wurtzite aluminium nitride (space group P63mc), substitutional Ru on the Al site (Ru_Al), charge -1, spin 1, about C3v symmetry, nucleus: N with 3 Al at 1.86 Å and 1 Ru at 2.13 Å, 2.13 Å from the atom with the most spin; HSE06 (remark: the ground state is unsure); ¹⁴N A-tensor eigenvalue of smallest magnitude -0.96 MHz; ¹⁴N A-tensor eigenvalue of intermediate magnitude -0.96 MHz; ¹⁴N hyperfine A-tensor eigenvalue with the largest absolute value -3.06 MHz; part of the ¹⁴N hyperfine constant a_iso due to core-electron spin polarization 0.23 MHz
wurtzite gallium mononitride, Sc-vacancy pair (Sc_Ga–V_Ga), charge -2, spin 1/2, about C1 symmetry, nucleus: N with 4 Ga at 1.95 to 1.96 Å, 2.97 Å from the atom with the most spin, the lower in isotropic coupling's size of 2 such; HSE06; ¹⁴N A-tensor eigenvalue of smallest magnitude 2.67 MHz; ¹⁴N A-tensor eigenvalue of intermediate magnitude 2.68 MHz; ¹⁴N hyperfine A-tensor eigenvalue with the largest absolute value 8.94 MHz; part of the ¹⁴N hyperfine constant a_iso due to core-electron spin polarization -1.97 MHz